Na2Pt3O4 (space group Immm, No. 71)
functional: r2SCAN
remark: doubtful
electron effective mass m*: 1.76 m_0